DFT results

PBE predicts that ordered In₀.₂₅Ga₀.₅Al₀.₂₅P (Pm) (under biaxial strain of +1.5% in the (010) plane) has a longest Al–neighbour distance in the first coordination sphere of 2.463 Å and a (010) out-of-plane strain of -0.799 %.
PBE predicts that Al4Te2SeS (Pm) (+0.5% biaxial strain in the (100) plane) has a longest Al–neighbour distance in the first coordination sphere of 2.685 Å and a (100) out-of-plane strain of -0.593 %.
PBE gives Ga5AlN6 (Cm) (-1.2% biaxial strain in the (001) plane) a longest Al–neighbour distance in the first coordination sphere of 1.913 Å and a (001) out-of-plane strain of 0.551 %.
PBE predicts that Ru₃Co₂Al₅ (P2/m) (uniaxial [100] strain of +1%) has a longest Al–neighbour distance in the first coordination sphere of 3.050 Å and an average transverse strain of -0.275 %.
PBE predicts that Ga6AlP2As5 (Cm) (+1% uniaxial strain along [100]) has a longest Al–neighbour distance in the first coordination sphere of 2.482 Å and an average transverse strain of -0.282 %.
PBEsol gives GaAl₂N₃ (Cm) (under biaxial strain of +0.75% in the (010) plane) a longest Al–neighbour distance in the first coordination sphere of 1.917 Å and a (010) out-of-plane strain of -0.456 %.
PBEsol gives Ti3Co2Al2 (C2/m) (-0.75% biaxial strain in the (001) plane) a longest Al–neighbour distance in the first coordination sphere of 3.154 Å and a (001) out-of-plane strain of 0.929 %.
PBEsol predicts that CoCu₃Al₅ (P2/m) (at 6 GPa) has a longest Al–neighbour distance in the first coordination sphere of 2.885 Å and a volume strain ε_V of -5.015 %.
PBEsol gives ordered MgIn₀.₅Al₁.₅O₄ (Cm) (under biaxial strain of -1.6% in the (100) plane) a longest Al–neighbour distance in the first coordination sphere of 2.022 Å and a (100) out-of-plane strain of 1.257 %.
PBEsol predicts that Al3PAs2 (Imm2) has a longest Al–neighbour distance in the first coordination sphere of 2.456 Å.
rev-vdW-DF2 predicts that CuAlSe₂ (Amm2) (under biaxial strain of +2% in the (001) plane) has a longest Al–neighbour distance in the first coordination sphere of 2.650 Å and a (001) out-of-plane strain of -1.222 %.
PBEsol predicts that Sr2GaAl2Ge (Pmm2) (+1.5% biaxial strain in the (100) plane) has a longest Al–neighbour distance in the first coordination sphere of 2.532 Å and a (100) out-of-plane strain of -0.657 %.
PBEsol predicts that ordered In₀.₅Al₀.₅P₀.₅Sb₀.₅ (Pmm2) (uniaxial [001] strain of +1.2%) has a longest Al–neighbour distance in the first coordination sphere of 2.638 Å and an average transverse strain of -0.402 %.
r²SCAN predicts that Ba3Al2Sn2 (Immm) (+1.6% biaxial strain in the (001) plane) has a longest Al–neighbour distance in the first coordination sphere of 2.791 Å and a (001) out-of-plane strain of -0.905 %.
PBEsol gives Al4P3As (Pm) (+0.75% biaxial strain in the (100) plane) a longest Al–neighbour distance in the first coordination sphere of 2.464 Å and a (100) out-of-plane strain of -0.520 %.
r²SCAN gives YAlO3 (Imma) (-2.25% uniaxial strain along [100]) a longest Al–neighbour distance in the first coordination sphere of 1.919 Å and an average transverse strain of 0.481 %.
PBEsol predicts that ordered Ga₀.₂Al₀.₈Sb (Imm2) (uniaxial [010] strain of +1%) has a longest Al–neighbour distance in the first coordination sphere of 2.679 Å and an average transverse strain of -0.260 %.
PBEsol gives GaAlNP (Pmc2₁) (under biaxial strain of -1.5% in the (001) plane) a longest Al–neighbour distance in the first coordination sphere of 1.897 Å and a (001) out-of-plane strain of 0.750 %.
PBEsol predicts that NiAlF5 (C2/m) (+1.6% biaxial strain in the (001) plane) has a longest Al–neighbour distance in the first coordination sphere of 1.864 Å and a (001) out-of-plane strain of -0.317 %.
PBEsol predicts that Ga3AlO6 (Cm) (+1% uniaxial strain along [010]) has a longest Al–neighbour distance in the first coordination sphere of 2.034 Å and an average transverse strain of -0.253 %.
r²SCAN predicts that ordered In₀.₈Al₀.₂P₀.₄Sb₀.₆ (Imm2) has a longest Al–neighbour distance in the first coordination sphere of 2.666 Å.
PBEsol gives ordered Ti₃Al₀.₅In₀.₅C (Pmma) (under biaxial strain of +1.5% in the (100) plane) a longest Al–neighbour distance in the first coordination sphere of 2.974 Å and a (100) out-of-plane strain of -0.867 %.
PBE gives CoRh₂CuAl₈ (Cmmm) (under biaxial strain of -2% in the (100) plane) a longest Al–neighbour distance in the first coordination sphere of 2.967 Å and a (100) out-of-plane strain of 1.085 %.
PBEsol predicts that YInAl₂N₄ (Pmmm) (at 7.5 GPa) has a longest Al–neighbour distance in the first coordination sphere of 2.236 Å and a volume strain ε_V of -3.435 %.